First-principles data

With r²SCAN, we obtain for the (010) surface of Co2Pt2NiAl in C2/m (7.4 Å film) a magnetic moment of 0.81 μ_B/atom.
Calculations on a (100)-oriented Ce1 Co2 Ge2 surface in I4/mmm, #139 (8.0 Å slab) with PBEsol (remark: doubtful) yield a magnetic moment of 0.04 μ_B/atom.
With HSE06, we obtain for Cs2 Hf1 Te10 Ti1 U2 in P2/m, #10 a magnetic moment of 0.26 μ_B/atom.
With MS-B86bl, we obtain for a (10-10)-oriented Al6 Fe1 Ga2 surface in P-62m, #189 (12.1 Å slab) a magnetic moment of 0.12 μ_B/atom.
Calculations on Co1 Fe1 Ir2 Zr2 in C2/m, #12 with mBEEF yield a magnetic moment of 0.67 μ_B/atom.
Calculations on a (001)-oriented Co1 Fe4 surface in Fmmm, #69 (9.9 Å slab) with PBEsol yield a magnetic moment of 2.37 μ_B/atom.
With LDA, we obtain for a (10-10) film of Sc2Co3Al (about 9 Å thick (on the ordered crystal's own axes), with Ni for the outermost Co) a magnetic moment of 0.00 μ_B/atom.
Calculations on a slab cut parallel to the (100) plane of Fe4 Ge2 Y1 (thickness ≈ 7 Å) with PBEsol yield a magnetic moment of 0.65 μ_B/atom.
Calculations on a (0001)-oriented A-type Sm2O3 surface (5.8 Å slab) with PBEsol yield a magnetic moment of 2.00 μ_B/atom.
Calculations on Al1 Co2 Cu3 Ni6 in Immm, #71 with PBEsol yield a magnetic moment of 0.43 μ_B/atom.
Calculations on Co1 Cu7 Pd1 in Imm2, #44 with PBEsol yield a magnetic moment of 0.15 μ_B/atom.
With HSE06, we obtain for a (110)-oriented Co2 Fe1 Pt1 surface in P4mm, #99 (7.4 Å slab) a magnetic moment of 1.89 μ_B/atom.
Calculations on a (10-11)-oriented Ga2 Gd1 surface in P6/mmm, #191 (10.8 Å slab) with PBEsol yield a magnetic moment of 2.37 μ_B/atom.
Calculations on the (110) surface of Hf2MnRh in P4/mmm (11.2 Å film) with r²SCAN yield a magnetic moment of 0.31 μ_B/atom.
With BEEF-vdW, we obtain for Co1 Cu6 in R-3m, #166 a magnetic moment of 0.22 μ_B/atom.
With PBEsol, we obtain for a (110)-oriented Co3 Si1 surface in Cmcm, #63 (14.2 Å slab) a magnetic moment of 0.76 μ_B/atom.
Calculations on a (110)-oriented Co1 Fe5 Pt4 surface in Pmmm, #47 (6.5 Å slab) with r²SCAN (remark: doubtful: this method may have relaxed the cell to another structure than the given one) yield a magnetic moment of 2.02 μ_B/atom.
With HISS, we obtain for the (11-20) surface of CsReF6 in R-3 (8.0 Å film) a magnetic moment of 0.25 μ_B/atom.
Calculations on the (110) surface of VMnRuCo in F-43m (8.2 Å film) with PBEsol (remark: doubtful) yield a magnetic moment of 0.93 μ_B/atom.
Calculations on a (11-20)-oriented Cu2 Ni1 Rh1 surface in R-3m, #166 (3.9 Å slab) with r²SCAN yield a magnetic moment of 0.35 μ_B/atom.
With BLYP, we obtain for the (100) surface of MoCo2Pt in I-4m2 (3.7 Å film) a magnetic moment of 0.76 μ_B/atom.
With r²SCAN, we obtain for Fe4 Ga3 Ir2 Ru2 Ti4 Zn1 in Fmm2, #42 a magnetic moment of 0.21 μ_B/atom.
With r²SCAN, we obtain for the (010) surface of VRuO3 in P-1 (16.9 Å film) (remark: doubtful) a magnetic moment of 0.20 μ_B/atom.
With r²SCAN, we obtain for a (10-10)-oriented Br3 Ni1 Rb1 surface in P63/mmc, #194 (12.5 Å slab) (remark: not the ground state) a magnetic moment of 0.40 μ_B/atom.